compound & symmetry & system & method & remark & result \\
\hline
alpha-tin & No. 227 & uniaxial strain ∥ [111]: +1.5% & GFN1-xTB (tight binding) & - & E$_{strained}$ − E$_{unstrained}$ 1.787 meV/atom; uniaxial stress σ (positive in tension) 1.120 GPa \\
Ge$_{2}$SSe & - & freestanding sheet, biaxial strain ε$_{∥}$ = +4% & DFT (LDA) & without LO-TO splitting & ω$_{max}$(Γ) 324 1/cm \\
Al$_{2}$As$_{3}$In$_{4}$Sb$_{3}$ & No. 156 & +1.6% strain along [11-20], no Poisson relaxation & PET-OMat-S (machine-learned potential) & - & E$_{strained}$ − E$_{unstrained}$ 1.890 meV/atom; uniaxial stress σ (positive in tension) 1.227 GPa \\
ZrP2 & Pnma & -1.5% uniaxial strain along [010], other dimensions held & DFT (PBEsol) & - & E$_{strained}$ − E$_{unstrained}$ 2.742 meV/atom; uniaxial stress σ (positive in tension) -3.598 GPa \\
CsCoB3F12 & Cm & - & PBE+U & - & lattice constant a 8.465 Å; lattice parameter b 9.538 Å; unit cell dimension c 6.493 Å; angle between the a and c axes of the conventional cell 90.30 deg \\
Al$_{2}$CNTi$_{4}$ & No. 164 & -1.2% (10-10) biaxial strain & revPBE & - & calculated electronic band gap 0.00 eV \\
2H-copper indium oxide & - & - & HSEsol & - & calculated electronic band gap 1.72 eV \\
Mg4SSeTe2 & P-42m, no. 111 & -0.5% (001) biaxial strain & DFT (PBEsol) & - & calculated min. direct gap 1.756 eV \\